Simulation summary

Calculations on the aqueous cleavage of the Si-O bond of Si(OH)3-OPO(OH)2 (a cluster model of phosphosilicate glass) by HF with H3PO4 (3 further explicit waters, etchant at 1 mol/L, its parts already together, an alternative to the lowest path found, associative path) with LC-ωPBE-D3(BJ)/SMD//B3LYP-D4 (remark: this method missed its lab check) yield a ΔG‡ at 25 °C (maximum rise in G from the reactants or any prior minimum) of 47.9 kJ/mol.